{"compound": "F-bearing amorphous Al₂O₃, rearranged", "system": "recoil ejection of Al from the surface, outward kick perpendicular to the surface on the Al atom (3 Al-O plus 1 Al-F surface bonds, 2.74 Å below the top atom), 1.11 nm² supercell at 0 K, one trajectory after 20.64 eV recoil", "method": "r2SCAN molecular dynamics", "remark": "a learned potential made the glass", "mag. moment on the Al (atomic spheres, 40.81 fs) [μB]": 0.00, "mag. moment on the Al (atomic spheres, 48.31 fs) [μB]": 0.00, "mag. moment on the Al (atomic spheres, 57.94 fs) [μB]": 0.00, "mag. moment on the Al (atomic spheres, 68.18 fs) [μB]": 0.00}